First-principles data

Task: estimate the vdW-DF2 result for As(NMe2)3 adsorbed on bare Cu(111) (molecular adsorption, coverage 1.14 nm⁻²) (remark: the same calculation in r2SCAN+rVV10 missed its lab check).
Answer: adsorption energy, defined as E(adsorbate/surface) − E(surface) − E(free adsorbate) -0.67 eV

Task: estimate the optB88-vdW//rev-vdW-DF2 result for adsorbed CH3NH2 on the Ni-terminated (100) surface of δ-Ni2Si (axis convention b < a < c) (remark: the same calculation in rev-vdW-DF2 missed its lab check).
Answer: energy of adsorption (negative = exothermic) -1.44 eV and ΔE_form with CH4, NH3 and H2 gases as the energy reference -0.42 eV

Task: estimate the RPBE//rev-vdW-DF2 result for Ir(EtCp)(chd) adsorbed on Ir(111) precovered with 5.0 O per nm² (1.61 nm² cell, chd: 1,3-cyclohexadiene) (remark: the same calculation in rev-vdW-DF2 missed its lab check on clean surfaces; an adsorbed state may be short-lived).
Answer: energy of adsorption (negative = exothermic) 0.21 eV and shift in adsorption energy vs. the clean surface (positive if weaker) -0.35 eV

Q: What does HSE06-D3//r2SCAN+rVV10 give for SiHCl3 on the clean bixbyite Y2O3(111) surface (molecular adsorption, coverage 0.52 nm⁻²) (remark: not checked against measurements; at best metastable, as a reacted form is lower in r2SCAN+rVV10)?
A: The adsorption energy, defined as E(adsorbate/surface) − E(surface) − E(free adsorbate) is -2.12 eV.